Computed values

Q: What does r²SCAN give for AsAuRb₂ (No. 63)?
A: The electron effective mass is 0.38 m_0.

Q: What does GGA-PBEsol give for MnPd2Pb (Fm-3m) (+2.4% biaxial strain in the (001) plane, other dimensions held)?
A: The density of states N(E) averaged over approximately EF ± 0.2 eV is 0.530 states/eV per atom, the mean magnitude of the group velocity on the Fermi surface is 5.862 10⁵ m/s, the spin polarization near the Fermi level is -1.66 %, the largest on-site spin moment is 4.126 μ_B, the E_strained − E_unstrained is 14.55 meV per atom and the ⟨σ∥⟩ (tension positive) is 5.338 GPa.

Task: estimate the GGA-PBEsol result for ZnHfN2 (I-42d) (+1.6% biaxial strain in the (001) plane) (remark: without LO-TO splitting).
Answer: top zone-centre optical mode 730 cm^-1

Q: What does r²SCAN+D3(BJ)-ATM give for AsCu₃Mg₂ (No. 166)?
A: The mean atomic volume is 14.6 A^3/atom.